Simulation summary

Formula; Space group; System; Functional; Result
AlCu2Ag; R-3m; at p = 8 GPa; optB88-vdW; volume per atom 13.4 Å3/atom
ordered Sc0.8In0.2N; R-3m; +1.6% (0001) biaxial strain; DFT-PBE; "E_strain 7.917 meV per atom; average in-plane stress (σxx + σyy)/2 (tensile > 0) 6.743 GPa"
NbVO4; Cmmm; -; DFT-PBEsol; "near-Fermi-level density of states (DOS, window half-width ≈ 0.2 eV) 0.564 states/eV per atom; spin polarisation in the vicinity of the Fermi level 82.63 %; largest local spin magnetic moment μ_spin 1.482 Bohr magnetons"
Pb3GeSn2; P3m1; at p = 6 GPa; DFT (r2SCAN); "unit cell dimension a 4.464 Å; c lattice constant 11.19 Å; mass density 8.009 g cm⁻³; mean distance to the closest neighbouring atom 2.708 Å; smallest first-neighbour distance of tin 2.582 Å; longest center-to-vertex distance in the Sn coordination polyhedron 2.799 Å"